Computed values

crystal; space group; case; functional; remark; result
Zr2Co2FeNi intermetallic; C2/m; -; HSE06 hybrid DFT; -; "electronic density of states near the Fermi level (within about 0.2 eV) 0.529 states/eV per atom; spin polarisation near the Fermi level 7.50 %; maximum spin magnetic moment on a single atom 3.218 μ_B"
LuZnGa3 intermetallic; I4mm; -; HSE06 hybrid DFT; -; electronic density of states near the Fermi level (within about 0.2 eV) 0.232 states/eV per atom
Ba2NiAgN; P4/mmm; -; DFT (PBEsol); -; "electronic density of states near the Fermi level (within about 0.2 eV) 0.505 states/eV per atom; Voigt–Reuss–Hill shear modulus 29.14 GPa; isotropic Young's modulus in the Voigt–Reuss–Hill (VRH) scheme 75.26 GPa; C11 101.3 GPa; C12 25.20 GPa; C13 27.70 GPa"
Nb4ZnGeC2; P-6m2; same cell size and shape as Nb4AlGeC2; rSCAN; -; electronic density of states near the Fermi level (within about 0.2 eV) 0.420 states/eV per atom
AgAcPH; P4/nmm; +3.6% shear strain between [100] and [001]; DFT (PBEsol); -; "electronic density of states near the Fermi level (within about 0.2 eV) 0.028 states/eV per atom; strain energy Es 4.518 meV/atom; shear stress 2.220 GPa"
hexagonal Pd2Ge; P-62m; -; DFT-LDA; -; electronic density of states near the Fermi level (within about 0.2 eV) 0.251 states/eV per atom
Cd2SnSiAs4; I-42m; +2.4% uniaxial strain parallel to [100]; vdW-DF-cx; -; electronic density of states near the Fermi level (within about 0.2 eV) 0.117 states/eV per atom
MnIr2Al3 intermetallic; P4/mmm; -; HSE06 hybrid DFT; doubtful: it relaxed to a cell whose proportions differ from the given one's by over 8%; "electronic density of states near the Fermi level (within about 0.2 eV) 0.241 states/eV per atom; spin polarisation near the Fermi level -53.17 %; Voigt–Reuss–Hill shear modulus 96.66 GPa; isotropic Young's modulus in the Voigt–Reuss–Hill (VRH) scheme 237.4 GPa; C11 361.3 GPa; C12 74.78 GPa"
Zr2SiAsTe2; P-4m2; +1.5% biaxial strain in the (001) plane; rVV10; -; "electronic density of states near the Fermi level (within about 0.2 eV) 0.263 states/eV per atom; strain energy Es 4.913 meV/atom; ⟨σ∥⟩ (tension positive) 2.171 GPa"
W3Ta intermetallic; Pm-3n; -; MS-B86bl; doubtful; electronic density of states near the Fermi level (within about 0.2 eV) 0.660 states/eV per atom
VNb2Mn3 intermetallic; P4/mmm; -; HSE06 hybrid DFT; -; electronic density of states near the Fermi level (within about 0.2 eV) 0.197 states/eV per atom
ZrIrRhNi; Pmmm; -; PBEsol+SOC; -; electronic density of states near the Fermi level (within about 0.2 eV) 0.951 states/eV per atom
rubidium lithium zinc fluoride RbLiZnF6; P312; -0.75% uniaxial strain parallel to [0001]; LAK; doubtful: the average over energy may be far from the value at the Fermi level itself, and can even change the other way; electronic density of states near the Fermi level (within about 0.2 eV) 1.129 states/eV per atom
Zr2Ir3Cd2 intermetallic; R-3m; -; r2SCAN meta-GGA; -; electronic density of states near the Fermi level (within about 0.2 eV) 0.473 states/eV per atom
LaIrAs; I41md; +1% biaxial strain in the (100) plane; r2SCAN meta-GGA; -; "electronic density of states near the Fermi level (within about 0.2 eV) 0.528 states/eV per atom; strain energy Es 2.323 meV/atom; ⟨σ∥⟩ (tension positive) 1.707 GPa"
Ga2SbSe; P4/mmm; -; MS-B86bl; -; electronic density of states near the Fermi level (within about 0.2 eV) 0.331 states/eV per atom
WMnAl intermetallic; I4mm; same cell size and shape as CrMnAl; LAK; -; "electronic density of states near the Fermi level (within about 0.2 eV) 0.392 states/eV per atom; mean carrier speed at the Fermi energy 3.888 10⁵ m/s"
RuRh; Pmmn; -; HISS; -; "electronic density of states near the Fermi level (within about 0.2 eV) 0.739 states/eV per atom; mean carrier speed at the Fermi energy 6.662 10⁵ m/s"
Zr2PdBi3 intermetallic; P-4m2; -; r2SCAN meta-GGA; -; electronic density of states near the Fermi level (within about 0.2 eV) 0.538 states/eV per atom
TiRu3; P63/mmc; on the lattice of MoRu3; DFT-LDA; doubtful; electronic density of states near the Fermi level (within about 0.2 eV) 1.202 states/eV per atom
MgYNi2Ga2 intermetallic; P-3m1; -; r2SCAN meta-GGA; -; "electronic density of states near the Fermi level (within about 0.2 eV) 0.583 states/eV per atom; free-carrier plasma energy averaged over all directions 5.450 eV; basal-plane Drude plasma energy ħω_p 6.078 eV; Drude ħω_p (c-axis component) 3.903 eV; orientation-averaged ρλ product 10.10 10⁻¹⁶ Ω m²; ρλ perpendicular to the c-axis 8.559 10⁻¹⁶ Ω m²"
titanium indium nitride TiIn3N4; Pm; -; HSE06 hybrid DFT; -; "electronic density of states near the Fermi level (within about 0.2 eV) 0.297 states/eV per atom; Voigt–Reuss–Hill shear modulus 44.67 GPa; isotropic Young's modulus in the Voigt–Reuss–Hill (VRH) scheme 120.7 GPa; Hill-averaged Poisson ratio 0.351; polycrystalline longitudinal sound velocity 5.589 km s⁻¹; isotropic aggregate VS 2.675 km s⁻¹"
In3Ga2P3Bi2; R3m; -; r2SCAN meta-GGA; -; "electronic density of states near the Fermi level (within about 0.2 eV) 0.186 states/eV per atom; C11 57.21 GPa; C12 45.89 GPa; C13 5.12 GPa; C33 33.31 GPa; C44 -9.02 GPa"
calcium ruthenium phosphide CaRu2P2; I4/mmm; -; DFT (PBEsol); -; electronic density of states near the Fermi level (within about 0.2 eV) 0.286 states/eV per atom